B2GP-PLYP-D3(BJ)//ωB97X-D3(BJ) predicts that gaseous TeH(NHtBu) (name: (tert-butylamido)hydridotellurium) (remark: not checked against measurements; the ion is at best metastable) has an adiabatic ionization energy of 7.43 eV.
PBEsol ΔSCF on r2SCAN+rVV10 geometries predicts that a C atom (in C2H5Zn; bonded to 3 H and C) of the adsorbed product of the step O-H* + ZnEt2 → O-ZnEt* + C2H6 on hydroxylated monoclinic HfO2(001), with 7.6 bridging OH per nm² (coverage 0.95 per nm²) (remark: its lab check passed, but had no case like this; the product may have lower forms) has a binding energy Eb of the carbon 1s level with respect to the vacuum level of the surface without adsorbates (calibrated to one measured line) of 289.35 eV.
transition-state theory with Eckart tunneling on ωB97M-V//ωB97X-D3(BJ) predicts that the gas-phase abstraction Mo((CH3)3CN)2Cl2 + OH → Mo(CH3C(CH2)(CH3)N)((CH3)3CN)Cl2 + H2O (remark: not checked against measurements) has a log10 of the bimolecular rate constant in cm³/(molecule·s) at 100 °C (high-pressure limit) of -12.7, a log10 of the bimolecular rate constant in cm³/(molecule·s) at 200 °C (high-pressure limit) of -12.8, a log10 of the bimolecular rate constant in cm³/(molecule·s) at 300 °C (high-pressure limit) of -12.8 and a log10 of the bimolecular rate constant in cm³/(molecule·s) at 400 °C (high-pressure limit) of -12.8.
PBEsol ΔSCF on r2SCAN+rVV10 geometries gives a surface Al atom (bonded to 3 N and F; 1.8 Å below the adsorbate-free surface's top heavy atom; Al-N 1.86 to 1.93 Å, Al-F 1.90 Å) beside intact adsorbed AlCl3 on AlN(0001), with three F for every four top Al atoms (coverage 1.00 per nm²) (remark: its lab check passed, but had no case like this; the slab has an unscreened polarization field; partly dissociated, with a bond stretched by over 18%; the slab's own field lowers the top's lines by roughly 0.55 eV against the substrate's; its calibration, in a metal, may not carry over; at best metastable, as a reacted form is lower; a bond of the surface opens) a binding energy Eb of the aluminum 2p3/2 level with respect to the vacuum level of the surface without adsorbates (calibrated to one measured line) of 80.67 eV.
r2SCAN + T-matrix and Boltzmann transport predicts that zinc-site platinum (Pt_Zn) in B4 ZnO (q = 0, 2 unpaired spins, Pt displaced off-site, Nd = 1×10²⁰ cm⁻³) (remark: this method missed its lab check; leaves out scattering by the defect's spin or reorientation; the longest shear waves are probably too slow; rough, as an atom is too loosely held to be harmonic) has a mode-averaged phonon scattering rate at 0.5 THz due solely to defect-induced mass disorder of 0.053 ns⁻¹ and a mode-averaged phonon scattering rate at 1 THz due solely to defect-induced mass disorder of 1.0 ns⁻¹.
PBEsol on rescaled r2SCAN geometries predicts that Cl trapped at a vacancy of C in W2C (P-31m) (the lowest of the inequivalent C sites, Cl next to 6 W and 7 C, including the vacancy's formation, Cl taken from Cl2 gas, removed C referred to the pure element) (remark: not checked against measurements) has a heat of solution without zero-point correction of 4.59 eV and a dissolution energy with r2SCAN zero-point correction of 4.63 eV.
PBEsol gives a titanium adatom on palladium (100) (remark: the same calculation in r2SCAN+rVV10 missed its lab check on barriers; the adatom is metastable, as it's lower once it enters or rearranges the surface) an Ea for hopping along the fast-diffusion direction of 1.322 eV and an Ea (exchange mechanism, adatom with surface atom) of 0.472 eV.
r2SCAN predicts that an O atom (bonded to 4 In; 2.78 Å from the defect) at an O vacancy with one H 2.6 Å away (charge -1; as H on metal; the missing O was bonded to 4 In; the metals nearest to the vacant site are In at 1.8 Å, In at 2.1 Å, In at 2.3 Å, In at 3.0 Å and In at 3.9 Å) in In2O3 (amorphous) (remark: such values missed their lab check; a learned potential made the glass; it may ionize in a larger cell; metals trap two of the electrons, and in HSE06 such forms are almost never as stable as charge +1) has an oxygen-17 quadrupolar coupling C_Q of 3.11 MHz and an electric field gradient asymmetry parameter of 0.49.
r2SCAN predicts that an O atom (bonded to 1 In and 2 Zn; 3.73 Å from the defect) at interstitial H (charge -1; as a hydroxyl; nearest metals Zn at 2.4 Å, Zn at 2.5 Å, Ga at 2.5 Å, In at 2.8 Å and Ga at 3.0 Å) in amorphous InGaZnO_x (In/Ga/Zn molar ratio 2/1/3) (remark: not checked against measurements; a learned potential made the glass; metals trap two of the electrons, and in HSE06 such forms are almost never as stable as charge +1; includes a lasting rearrangement of the glass; without the cell's charged background, about 0.2 eV higher per unit of positive charge; with the core hole its sign may differ) has an initial-state oxygen 1s core-electron binding energy minus its mean value in the film without defects of -0.38 eV and a change in the atom's initial-state O 1s binding energy on introducing the defect of -0.10 eV.
r2SCAN+rVV10 predicts that GaN, layered hexagonal, buckling suppressed by constraint, cation-site dopants Sr (4.17%) and Si (4.17%) (0 GPa, Ga44Sr2Si2N48 quasirandom supercell, single configuration) has a mean Ga charge state from Bader partitioning, positive for electron loss of 1.69 e, a mean Sr charge state from Bader partitioning, positive for electron loss of 1.41 e, a mean Si charge state from Bader partitioning, positive for electron loss of 3.11 e and a mean N charge state from Bader partitioning, positive for electron loss of -1.74 e.
r2SCAN+rVV10//rev-vdW-DF2 gives the reaction 5 Ti(N(CH3)2)2Cl2(g) + 11 Si2Cl6(g) → Ti5Si3(s) + 19 SiCl4(g) + 10 CH3NCH2(g) + 5 H2(g) (remark: this method missed its lab check, putting depositions too far uphill) a ZPE-uncorrected reaction energy (electronic energies only) of 17.11 eV, a reaction free energy at 200 °C with each gas at 1 bar of 4.51 eV, a reaction free energy at 300 °C with each gas at 1 bar of 2.35 eV and a reaction free energy at 400 °C with each gas at 1 bar of 0.20 eV.
DD-PBE0 on r2SCAN+rVV10 geometries predicts that Zn/Ta-substituted SrZrO3 in the perovskite structure (1 Zr-site Zn and 2 Zr-site Ta per 8 f.u.) (most stable of the configurations tested, unstressed P-1 structure) (remark: not checked against measurements) has a computed electronic band gap of 4.6 eV.
HSE06 on r2SCAN+rVV10 geometries gives zinc-blende-type AlN alloyed with Fe at a cation fraction of 16.7% (0 GPa, Al40Fe8N48 quasirandom supercell, single configuration) (remark: this method missed its lab check; an electronic state is unsure) a computed electronic band gap (counting any defect levels) of 2.0 eV.
HSE06-D3(BJ)//r2SCAN+rVV10 gives the reaction O-Zr(NEt2)3* + H2O → O-Zr(NEt2)2(OH)* + HNEt2 (co-reactant's ligand exchange; following O-H* + Zr(NEt2)4 → O-Zr(NEt2)3* + HNEt2; the grafted Zr is bonded to two O of the surface) on monoclinic ZrO2(-111) bearing 4.5 bridging OH per nm² (hydroxylated) (in-plane supercell area of 1.33 nm²) (remark: r2SCAN+rVV10 missed its lab check on barriers; the barrier may be largely the molecule's release from another site) an E_act (adsorbed reactants → TS) of 1.36 eV and a relative energy of the TS (separated reactants = 0) of 0.16 eV.
r2SCAN+rVV10//rev-vdW-DF2 predicts that the reaction Hf(N(CH3)2)3(Cp)* → Hf(CH3NCH2)(N(CH3)2)2(Cp)* + H* on Si-terminated HfSi(210) (axes b < c < a) (remark: the same calculation in rev-vdW-DF2 missed its lab check; DFT didn't follow the whole path) has an ETS − EIS, with the adsorbed reactant as initial state of 0.86 eV and an Ea,app (from the gas-phase reactant) of -0.94 eV.
B3LYP-D4/C-PCM gives the first intermediate along the water-hydrolysis pathway of the Si-Ge bond of Si(GeH3)(OH)2-GeH3 (SiGe cluster) in aqueous solution (6 further explicit waters, in pure water, associative path; at this point: adduct) a length of the Si–Ge bond to the leaving group of 2.483 Å.